Simulation summary

| crystal | symmetry | case | theory | remark | result |
|---|---|---|---|---|---|
| Mn$_{2}$Cr$_{3}$FeO$_{8}$ | R-3m | V$_\text{Mn}^{×}$, 28-atom supercell, referenced to the pure elements | r²SCAN+rVV10 | - | defect formation enthalpy ΔH$_{f}$ 4.94 eV |
| Y2GeO5 | C2/c | Co substituting for Ge, 1 in 4 | HSE06 hybrid DFT | doubtful: it includes the strain energy of another functional's geometry | substitutional energy 3.38 eV |
| BeZn$_{2}$SeTe$_{2}$ | P3m1 | - | DFT (PBEsol) | - | Debye temperature Θ$_{D}$ from the average sound velocity 267.4 K |
| CsLiCuAgBr$_{4}$ | C2 | - | DFT-LDA | doubtful: it includes the strain energy of another functional's geometry | ΔH$_{f}$ -1.12 eV atom⁻¹ |
| Zr$_{2}$Sn$_{2}$S$_{7}$Se | Pm | - | r²SCAN+rVV10 | doubtful: the gap is so narrow that the bands may be inverted | electron effective mass 0.53 m0 |
| Ta$_{2}$MoPd | P4/mmm | - | DFT (PBEsol) | - | Debye temperature Θ$_{D}$ from the average sound velocity 302.8 K |
| La$_{5}$SiTe$_{4}$ | I4/m | Ba$_\text{La}$ (next to 2 Si and 4 Te), 1-in-20 replacement | r2SCAN meta-GGA | - | substitutional energy 0.20 eV |
| CaZrTi$_{2}$O$_{7}$ | C2 | P$_\text{O}$ (site 3 of 4), 1-in-21 replacement | HSE06 hybrid DFT | - | calculated width of the largest electronic gap close to E$_{F}$ 1.868 eV; calculated HOMO-LUMO energy gap ΔE$_{HL}$ 1.868 eV; cell spin magnetic moment 1 μ_B; max. atomic spin moment m$_{s}$ 0.461 μ_B |
| L12 MnPt$_{3}$ | - | Nb$_\text{Pt}$, 1-in-24 replacement | r2SCAN meta-GGA | doubtful | cell spin magnetic moment 35.94 μ_B |
| tetragonal scheelite bismuth vanadate | - | - | r²SCAN0 | - | calculated width of the largest electronic gap close to E$_{F}$ 4.363 eV; calculated HOMO-LUMO energy gap ΔE$_{HL}$ 4.363 eV |
| C14 Laves phase KAg$_{2}$ | - | (10-10) face, t$_{film}$ = 9.9 Å | r²SCAN+D3(BJ)-ATM | - | work function Φ 2.25 eV |
| V$_{2}$MoCr | P4/mmm | (110) face, t$_{film}$ = 8.4 Å | r²SCAN+rVV10 | - | work function Φ 4.82 eV |